1. Si(110) with a single hydrogen atom chemisorbed on each first-layer silicon atom, etch step (*Si)(*SiH)SiF2 + H2O(g) → (*SiH)SiF2(OH) + *SiH (H2O breaking the Si-Si back bond; once the site has reacted with 1 HF), 1.25 nm² supercell: HSE06-D3(BJ)//r²SCAN+rVV10 with a CCSD(T) cluster correction (remark: not checked against measurements) initial-state adsorption energy Ead (negative for binding) -0.19 eV, relative energy of the product (separated reactants = 0) -1.63 eV
2. amorphous SiO2 terminated with free OH groups at 1.4 per nm², etch step (*O)3Si(OH) + HF(g) → (*O)2SiF(OH) + *OH (HF breaking the Si-O back bond), reacting Si initially has O nearest neighbors at 1.62, 1.64, 1.64 and 1.66 Å and loses its bond to the one at 1.64 Å, 1.45 nm² cell: rev-vdW-DF2//r²SCAN+rVV10 (remark: not checked against measurements; a lower adsorbed state, with the proton already passed, may exist; one patch of a glass that a learned potential made; one site of one small amorphous model; the surface is metastable, as it has a lower form) initial-state adsorption energy Ead (negative for binding) -0.59 eV